First-principles data

formula & case & functional & remark & E_ads before reaction (negative = bound) [eV] & energy of the separated products relative to the separated reactants [eV] & reaction energy at the most stable site found, from separated reactants to separated products [eV] & pre-desorption reaction energy, from separated reactants to adsorbed products [eV] & desorption energy E_des (gaseous product) [eV] \\
\hline
amorphous SiO2 with 4.1 OH per nm² & reaction O-Si(OMe)3* + H2O → O-Si(OH)(OMe)2* + MeOH (co-reactant's ligand exchange; following O-H* + Si(OMe)4 → O-Si(OMe)3* + MeOH; the grafted Si is bonded to one O of the surface), 1.45 nm² cell & RPBE//r2SCAN+rVV10 & not checked against measurements; one patch of a glass that a learned potential made & -0.14 & 0.06 & -0.19 & 0.09 & -0.04 \\